Computed values

formula  symmetry  theory  bulk modulus [GPa]
W2Al  I4/mmm  DFT (r2SCAN)  228